Simulation summary

AgSn2Sb (#166), Pb_Sn center, 1 in every 14 substituted; PET-OMAD-S (machine-learned potential); energy of substitution 0.1 eV
L12 PtCu3, Li_Pt center, 1 in every 8 substituted; PBEsol; energy of substitution 0.3 eV
SrCa3Pt8 (#8), Ba_Ca center (next to 1 Ca, 12 Pt and 3 Sr), 1 in every 9 substituted; HSE06; energy of substitution 0.4 eV
chalcopyrite AgAlTe2, P_Te center, 1 in every 16 substituted; SevenNet-l3i5 (machine-learned potential); energy of substitution 0.5 eV
VSiTe (#129), I_Te center, 1 in every 8 substituted; r²SCAN+SOC (remark: doubtful: it includes the strain energy of another functional's geometry); energy of substitution 0.3 eV
Ba3ZrRu2O9 (P63/mmc), Ag substituting for Ru, 1 in 4; r2SCAN; energy of substitution 4.0 eV
kesterite Cu2ZnGeS4, Si_Zn center, 1 in every 5 substituted; LDA (remark: doubtful: it includes the strain energy of another functional's geometry); energy of substitution 2.5 eV
Co2GeSi (#146), Cu_Ge center (site 2 of 2), 1 in every 8 substituted; PBEsol (remark: doubtful); energy of substitution 0.9 eV
GeS2 (#137), Re_Ge center, 1 in every 8 substituted; optB88-vdW (remark: doubtful: it includes the strain energy of another functional's geometry); energy of substitution 1.2 eV
Ca4Cu3Al (#25), Ag_Cu center (site 1 of 3), 1 in every 12 substituted; PET-OMAD-S (machine-learned potential); energy of substitution -0.4 eV
Ag2Bi2O2SSe (#99), Sb_Bi center (site 2 of 2), 1 in every 8 substituted; r²SCAN+D3(BJ); energy of substitution 0.3 eV
La3HfBi5 (#193), Zr_La center, 1 in every 12 substituted; HSE06; energy of substitution 2.5 eV
Sc4AgZnGa2 (R-3m), Ti substituting for Sc (8-fold site), 1 in 16; r2SCAN; energy of substitution 0.6 eV
ScRh6P4 (#174), Ru_Rh center (11-fold site), 1 in every 18 substituted; PET-OMAD-S (machine-learned potential) (remark: doubtful); energy of substitution 0.2 eV
Mg6YAg4 (P-6m2), Au substituting for Mg (4-fold site), 1 in 18; PBEsol; energy of substitution -0.6 eV
Nb2Mo2S3Se5 (#156), Te_Se center (site 2 of 5), 1 in every 15 substituted; r²SCAN+rVV10; energy of substitution 0.7 eV
Sc5InN6 (#10), Mg_Sc center (site 3 of 3), 1 in every 10 substituted; LDA (remark: doubtful: it includes the strain energy of another functional's geometry); energy of substitution 3.7 eV
MgRu2Ge2 (#139), Pb_Mg center, 1 in every 5 substituted; r2SCAN; energy of substitution 1.4 eV
B20 FeSi, Ni_Fe center, 1 in every 16 substituted; PET-OMat-S (machine-learned potential); energy of substitution 0.0 eV
alpha-MoB2 (#191), Y_Mo center, 1 in every 8 substituted; r2SCAN; energy of substitution -1.5 eV
LiNbO2 (#194), Sb_Li center, 1 in every 8 substituted; MS0 (remark: doubtful: it includes the strain energy of another functional's geometry); energy of substitution 8.5 eV
AgCd2GaS2Se2 (#8), Cl_Se center (next to 3 Cd and 1 Ga), 1 in every 8 substituted; r2SCAN; energy of substitution 0.1 eV
CsCaCO3F (#189), Ge_C center (site 2 of 2), 1 in every 6 substituted; PBEsol+D3(BJ) (remark: doubtful: it includes the strain energy of another functional's geometry); energy of substitution 2.3 eV
ScS (#194), W_Sc center, 1 in every 18 substituted; r²SCAN-L (remark: doubtful: it includes the strain energy of another functional's geometry); energy of substitution 4.2 eV
InGa4Al3N8 (#8), B_Al center (site 3 of 3), 1 in every 9 substituted; r2SCAN; energy of substitution 2.7 eV
Ta2VO6 (#136), Ti_Ta center, 1 in every 8 substituted; r2SCAN (remark: not the ground state); energy of substitution -1.0 eV
Mg2HfZrN4 (P2/m), Bi substituting for Zr, 1 in 4; PET-OMat-S (machine-learned potential); energy of substitution 7.4 eV
NaPt3O4 (#223), P_O center, 1 in every 16 substituted; vdW-DF-cx (remark: doubtful: it includes the strain energy of another functional's geometry); energy of substitution 2.2 eV
AgNCO (P21/m), Br substituting for C, 1 in 8; LDA (remark: doubtful: it includes the strain energy of another functional's geometry); energy of substitution 4.3 eV
InGaS3 (#169), Pb_In center, 1 in every 6 substituted; MACE-MPA-0 (machine-learned potential); energy of substitution 1.0 eV
rock-salt SnSe, Ta_Sn center, 1 in every 16 substituted; PBEsol (remark: doubtful); energy of substitution 1.7 eV
Ca2Mg3Y (#123), In_Mg center (14-fold site), 1 in every 12 substituted; GAM; energy of substitution -0.6 eV